Crystal, System, Theory, Remark, Result
a shorted capacitor of tetragonal (P4mm) BaTiO3 (001) between Ir(001) electrodes, "17 cation planes thick, ending in TiO2, fcc Ir strained to fit the film, abrupt single-domain model", r2SCAN+rVV10, not checked against measurements, mid-film ε⊥ (vs. bulk clamped to the film's in-plane lattice) -1.0 %; avg. out-of-plane polar cation–anion offset (bulk) 0.14 Å
short-circuited metal-ferroelectric-metal capacitor of P4mm PbTiO3(001) with RuO2-terminated SrRuO3(001) as the metal, "thickness 13 cation planes, terminated by PbO, SrRuO3 in the cubic perovskite structure strained to match the ferroelectric, abrupt junctions, single-domain state", r2SCAN+rVV10, not checked against measurements, mid-film ε⊥ (vs. bulk clamped to the film's in-plane lattice) -3.4 %; avg. out-of-plane polar cation–anion offset (bulk) 0.41 Å
a shorted capacitor of wurtzite GaN (0001) between N-ended MoN(0001) electrodes, "8 cation planes thick, NiAs-type MoN strained to fit the film, abrupt single-domain model", r2SCAN+rVV10, not checked against measurements; an electrode reconstructed, mid-film ε⊥ (vs. bulk clamped to the film's in-plane lattice) 0.2 %
(0001)-oriented wurtzite Al0.67Sc0.33N between shorted (001)-oriented vanadium electrodes, "8 cation planes thick, ordered alloy with zigzag chains of the rarer cation, bcc V strained to fit the film, single domain", r2SCAN+rVV10, not checked against measurements; the electrode is strained by up to 5.4%; an interface reacted, mid-film ε⊥ (vs. bulk clamped to the film's in-plane lattice) -0.2 %
"capacitor at V = 0 (film: wurtzite ZnO (0001), both electrodes: CoSi2 (111) with Si termination)", "8-cation-layer film, CaF2-type CoSi2 strained to the film lattice, abrupt monodomain model", r2SCAN+rVV10, not checked against measurements; an electrode reconstructed, mid-film ε⊥ (vs. bulk clamped to the film's in-plane lattice) 0.3 %
a shorted capacitor of tetragonal (P4mm) BaTiO3 (001) between Pt(001) electrodes, "17 cation planes thick, ending in TiO2, fcc Pt strained to fit the film, abrupt single-domain model", r2SCAN+rVV10, not checked against measurements, mid-film ε⊥ (vs. bulk clamped to the film's in-plane lattice) -0.7 %; avg. out-of-plane polar cation–anion offset (bulk) 0.14 Å
short-circuited metal-ferroelectric-metal capacitor of P4mm BaTiO3(001) with SrO-terminated SrRuO3(001) as the metal, "17 cation planes thick, ending in TiO2, cubic perovskite SrRuO3 strained to fit the film, abrupt single-domain model, with Zr in place of all the outermost cations at its top interface, polarized away from the top interface", r2SCAN+rVV10, not checked against measurements, mid-film ε⊥ (vs. bulk clamped to the film's in-plane lattice) -0.7 %; avg. out-of-plane polar cation–anion offset (bulk) 0.14 Å
short-circuited Al(001)/PbTiO3(001)/Al(001) capacitor with a tetragonal P4mm film, "17 cation planes thick, ending in TiO2, fcc Al strained to fit the film, abrupt single-domain model", r2SCAN+rVV10, not checked against measurements, mid-film ε⊥ (vs. bulk clamped to the film's in-plane lattice) -1.0 %; avg. out-of-plane polar cation–anion offset (bulk) 0.41 Å